- monoclinic Sn5Al2Ca4 [P2/m, #10]: r2SCAN meta-GGA 400–700 nm absorption cross section per volume of a sphere in water in the small-particle limit 13 μm²/μm³, 700–1350 nm absorption cross section per volume of a sphere in water in the small-particle limit 6.7 μm²/μm³
- rhombohedral YLaTe2 [R-3m, #166]: r²SCAN+rVV10 400–700 nm absorption cross section per volume of a sphere in water in the small-particle limit 24 μm²/μm³, 700–1350 nm absorption cross section per volume of a sphere in water in the small-particle limit 20 μm²/μm³
- monoclinic Pt2IrGe4 [C2/m, #12]: r2SCAN meta-GGA 400–700 nm absorption cross section per volume of a sphere in water in the small-particle limit 13 μm²/μm³, 700–1350 nm absorption cross section per volume of a sphere in water in the small-particle limit 3.9 μm²/μm³
- hexagonal RhCo3 [P6_3/mmc, #194]: r2SCAN meta-GGA 400–700 nm absorption cross section per volume of a sphere in water in the small-particle limit 9.2 μm²/μm³, 700–1350 nm absorption cross section per volume of a sphere in water in the small-particle limit 3.1 μm²/μm³
- monoclinic Sc4Sb2PSe [P2/m, #10]: r2SCAN meta-GGA 400–700 nm absorption cross section per volume of a sphere in water in the small-particle limit 13 μm²/μm³, 700–1350 nm absorption cross section per volume of a sphere in water in the small-particle limit 7.1 μm²/μm³
- orthorhombic Mo8W3Nb [Cmmm, #65]: r2SCAN meta-GGA 400–700 nm absorption cross section per volume of a sphere in water in the small-particle limit 9.5 μm²/μm³, 700–1350 nm absorption cross section per volume of a sphere in water in the small-particle limit 4.4 μm²/μm³
- orthorhombic CuBa2S3 [Immm, #71]: r²SCAN+rVV10 400–700 nm absorption cross section per volume of a sphere in water in the small-particle limit 5.8 μm²/μm³, 700–1350 nm absorption cross section per volume of a sphere in water in the small-particle limit 11 μm²/μm³
- hexagonal SnMg7 [P-6m2, #187]: r2SCAN meta-GGA 400–700 nm absorption cross section per volume of a sphere in water in the small-particle limit 6.0 μm²/μm³, 700–1350 nm absorption cross section per volume of a sphere in water in the small-particle limit 1.6 μm²/μm³